First-principles data

Formula & Case & Functional & Remark & Result \\
\hline
bare monoclinic ZrO2(001) & surface O atom (bonded to H and 2 Zr; donating an H bond to O; 0.1 Å above the adsorbate-free surface's top heavy atom) beside reacted acetylacetone (enol) (split into C5H7O2 (on Zr) and H (on O)), coverage 0.93 per nm² & HSE06 ΔSCF on r2SCAN+rVV10 geometries & its lab check passed, but had no case like this; the surface is metastable, as it has a lower form; other products may be lower & O 1s core ionization energy (relative to the vacuum level of the surface with no adsorbate, calibrated using one experimental peak) 537.04 eV; O 1s CLS relative to the substrate component 1.36 eV \\
OH-terminated α-cristobalite SiO2(101) bearing 4.9 single Si–OH groups per square nanometer & surface O atom (bonded to H and Si, and to Al of the adsorbate; 0.1 Å below the adsorbate-free surface's top heavy atom) beside the adsorbed product of the step O-AlEt2* + O3 → O-AlEt(CH2CH2-OOOH)* (earlier: AlEt3 monomer binds at O-H and loses Et as C2H6), adsorption density 0.61 nm⁻² & HSE06 ΔSCF on r2SCAN+rVV10 geometries & its lab check passed, but had no case like this; the product may have lower forms & O 1s core ionization energy (relative to the vacuum level of the surface with no adsorbate, calibrated using one experimental peak) 539.80 eV; O 1s CLS relative to the substrate component 1.85 eV \\
hydroxylated wurtzite ZnO(10-10) with 3.0 on-top OH, 3.0 μ-OH and 3.0 H2O per square nanometre & surface O atom (bonded to H and 3 Zn; donating an H bond to O; 1.7 Å below the adsorbate-free surface's top heavy atom) beside reacted acetic acid (split into C2H3O2 (on Zn) and H (on O)), adsorption density 0.75 nm⁻² & r2SCAN ΔSCF on r2SCAN+rVV10 geometries & other products may be lower & O 1s core ionization energy (relative to the vacuum level of the surface with no adsorbate, calibrated using one experimental peak) 536.42 eV; O 1s CLS relative to the substrate component 1.47 eV; O 1s BE shift from the substrate line (initial-state part only) 0.69 eV; final-state component of the O 1s CLS (referenced to the substrate line) 0.78 eV \\
pristine AlN (10-10) facet & O atom (bonded to C; one of 2 alike) of intact adsorbed W(CO)6, adsorption density 1.08 nm⁻² & r2SCAN ΔSCF on r2SCAN+rVV10 geometries & its lab check passed, but had no case like this; at best metastable, as a reacted form is lower; a bond of the surface opens & O 1s core ionization energy (relative to the vacuum level of the surface with no adsorbate, calibrated using one experimental peak) 537.02 eV \\
monoclinic HfO2(001) between Ti3AlC(001) electrodes & O atom (bonded to 1 Si at 1.63 Å, 1 Hf at 2.04 Å and 1 Ti at 2.07 Å; bonded to the added Si; 2.0 Å into the monoclinic HfO2(001) from the electrode's outer plane) at Si on Hf's site (2.9 Å into the monoclinic HfO2(001) from the electrode's outer plane) in a stack & PBEsol ΔSCF on r2SCAN geometries & atoms' shifts narrowly missed their lab check; one small model of the interface; the stack's own moments are left out; the oxide's binding energies are probably too high & O 1s XPS peak position in binding energy (E_F = 0, calibrated to one measured peak) 532.07 eV \\
hydroxylated h-La2O3(0001) with 10.0 OH nm⁻² & surface O atom (bonded to H and 2 La, and to Zr of the adsorbate; donating an H bond to O; 0.1 Å above the adsorbate-free surface's top heavy atom) beside the adsorbed product of the step O-H* + Zr(NEtMe)4 → O-Zr(NEtMe)3* + HNEtMe, adsorption density 0.83 nm⁻² & PBEsol ΔSCF on r2SCAN+rVV10 geometries & its lab check passed, but had no case like this; one of several forms of this termination; the surface is metastable, as it has a lower form; the product may have lower forms; a little less sure, as it converged slowly & O 1s core ionization energy (relative to the vacuum level of the surface with no adsorbate, calibrated using one experimental peak) 534.62 eV \\
HfO2(-111) (monoclinic, hydroxylated, 2.3 terminal OH + 2.3 bridging OH + 2.3 H2O per nm²) & surface O atom (bonded to 3 Hf, and to Zr of the adsorbate; 1.4 Å below the adsorbate-free surface's top heavy atom) beside the adsorbed product of the step O-H* + Zr(NMe2)4 → O-Zr(NMe2)3* + HNMe2, adsorption density 0.76 nm⁻² & HSE06 ΔSCF on r2SCAN+rVV10 geometries & its lab check passed, but had no case like this; the product may have lower forms & O 1s core ionization energy (relative to the vacuum level of the surface with no adsorbate, calibrated using one experimental peak) 534.73 eV; O 1s CLS relative to the substrate component 0.01 eV \\
bare Co(0001) & O atom (bonded to 2 O) of intact adsorbed O3, coverage 1.19 per nm² & r2SCAN ΔSCF on r2SCAN+rVV10 geometries & at best metastable, as a reacted form is lower & O 1s core-level binding energy (CLBE, Fermi-level reference, aligned to one measured peak) 532.59 eV \\
adsorbate-free In2O3(111) in the bixbyite structure & surface O atom (bonded to 3 In, and to Zr of the adsorbate; 0.2 Å below the adsorbate-free surface's top heavy atom; one of 3 alike) beside reacted ZrCl4 (split into Cl3Zr (on In and O) and Cl (on In)), adsorption density 0.56 nm⁻² & HSE06 ΔSCF on r2SCAN+rVV10 geometries & its lab check passed, but had no case like this; other products may be lower & O 1s core ionization energy (relative to the vacuum level of the surface with no adsorbate, calibrated using one experimental peak) 535.29 eV; O 1s CLS relative to the substrate component 0.38 eV \\
Si0.5Ge0.5(100)-2×1 with 1 ML of H (one on every dimer atom) & O atom (in C4H10AlO; bonded to C and Al) of the adsorbed product of the step Si-H* + AlMe2(OiPr) → Si-AlMe(OiPr)* + CH4, adsorption density 0.82 nm⁻² & r2SCAN ΔSCF on r2SCAN+rVV10 geometries & its lab check passed, but had no case like this; one random arrangement of the alloy; the product may have lower forms & O 1s core ionization energy (relative to the vacuum level of the surface with no adsorbate, calibrated using one experimental peak) 535.75 eV \\
pristine GaN (10-10) facet & O atom (bonded to H and C; donating an H bond to N) of intact adsorbed hexafluoroacetylacetone (enol), adsorption density 1.01 nm⁻² & HSE06 ΔSCF on r2SCAN+rVV10 geometries & its lab check passed, but had no case like this; at best metastable, as a reacted form is lower & O 1s core ionization energy (relative to the vacuum level of the surface with no adsorbate, calibrated using one experimental peak) 536.45 eV \\
clean β-Ga2O3(010) slab & surface O atom (bonded to 2 Ga, and to Hf of the adsorbate; 0.5 Å above the adsorbate-free surface's top heavy atom) beside intact adsorbed HfCl4, adsorption density 0.73 nm⁻² & PBEsol ΔSCF on r2SCAN+rVV10 geometries & its lab check passed, but had no case like this; the surface is metastable, as it has a lower form; at best metastable, as a reacted form is lower; a bond of the surface opens & O 1s core ionization energy (relative to the vacuum level of the surface with no adsorbate, calibrated using one experimental peak) 537.30 eV; O 1s CLS relative to the substrate component 0.88 eV \\
clean rutile TiO2(110) surface & O atom (in ClMoO2; bonded to Mo) of reacted MoO2Cl2 (split into ClMoO2 (on O and Ti) and Cl (on Ti)), adsorption density 0.87 nm⁻² & PBEsol ΔSCF on r2SCAN+rVV10 geometries & its lab check passed, but had no case like this; other products may be lower & O 1s core ionization energy (relative to the vacuum level of the surface with no adsorbate, calibrated using one experimental peak) 537.10 eV; O 1s CLS relative to the substrate component 0.98 eV \\
Si(100)-(2×1), with one OH and one H on each dimer, and every OH on the same side of the row & O atom (in C4H12O4Ti; bonded to C and Ti; accepting an H bond from O) of reacted Ti(OMe)4 (turned into C4H13O5Ti (with OH from the slab, on Si)), coverage 0.85 per nm² & r2SCAN ΔSCF on r2SCAN+rVV10 geometries & its lab check passed, but had no case like this; the surface is metastable, as it has a lower form; other products may be lower & O 1s core ionization energy (relative to the vacuum level of the surface with no adsorbate, calibrated using one experimental peak) 535.67 eV \\
β-Si3N4 (0001) facet functionalized with NH2 at 6.0/nm² and NH at 6.0/nm² & O atom (in C5CrO5; bonded to C; 2.4 Å above the adsorbate-free surface's top heavy atom; one of 4 alike) of the adsorbed product of the step Cr(CO)6 → Cr(CO)5* + CO, adsorption density 0.67 nm⁻² & HSE06 ΔSCF on r2SCAN+rVV10 geometries & its lab check passed, but had no case like this; the product may have lower forms; less sure, as electrons probably drifted into a level that the hole pulls down & O 1s core ionization energy (relative to the vacuum level of the surface with no adsorbate, calibrated using one experimental peak) 537.31 eV \\
pristine W(110) & O atom (bonded to O) of intact adsorbed O2, adsorption density 0.88 nm⁻² & PBEsol ΔSCF on r2SCAN+rVV10 geometries & its lab check passed, but had no case like this; at best metastable, as a reacted form is lower & O 1s core-level binding energy (CLBE, Fermi-level reference, aligned to one measured peak) 530.46 eV \\